DFT results

Within r2SCAN meta-GGA, a bromine interstitial (Br(i)) in Pd5B (space group P2_1/c, monoclinic) is found to have a volume that one added Br atom takes up of 27.5 Å³ and a change of the cell's net moment with one Br atom added of 0.00 μB. Cu8In4Al4Te15S (space group P1, triclinic) was studied in HSEsol, where its calculated band gap equals 1.5 eV. YSc2O4 (space group Cmmm, orthorhombic) was studied in r²SCAN+rVV10, where its shear modulus equals 85 GPa and its Young's modulus equals 209 GPa. a (001)-oriented ZrNbSn surface (space group I4/mmm, tetragonal) was studied in DFT (PBEsol), where its work function equals 3.7 eV. Within r2SCAN meta-GGA, Ga4SnS4 (space group Pa-3) is found to have a shear modulus of 30 GPa and a Young's modulus of 72 GPa. Within r²SCAN+U, ZnMn11O16 (space group C222, orthorhombic) is found to have a shear modulus of 53 GPa and a Young's modulus of 141 GPa. Within r2SCAN meta-GGA, a neutral vacant nitrogen site (Va(N)) in ZnZr6N4 (space group Cmcm, orthorhombic) is found to have a change of the net moment by a vacancy of 0.00 μB. a (10-1)-oriented Mg4ZrN4 surface (space group P-1, triclinic) was studied in r2SCAN meta-GGA, where its ionization potential equals 4.2 eV. Within r²SCAN+rVV10, ZrSn2Se4 (space group Pbam, orthorhombic) is found to have a bulk modulus of 21 GPa. Na2PdS2 (space group Cmc21) was studied in HSE06 hybrid DFT, where its calculated least direct gap equals 2.60 eV and its calculated band gap with spin-orbit coupling equals 2.03 eV. Within r²SCAN+rVV10, MnTi4S8 (space group P-3m1, trigonal) (remark: the magnetic order is undecided) is found to have a largest atomic moment of 3.99 μB, a magnetisation of 0.15 T, a size of the spin polarisation at Fermi level of 62 % and a lead of parallel spins over the best other order of 0.0 meV per magnetic atom. ScCu4Sn (space group F-43m, cubic) was studied in r2SCAN meta-GGA, where its elongation of the equilibrium shape equals 1, its flatness of the equilibrium shape equals 1, its mean surface energy of the equilibrium shape equals 0.969 J/m², its formation energy of a 5 nm particle equals -0.088 eV per atom and its sphericity of the equilibrium shape equals 0.90.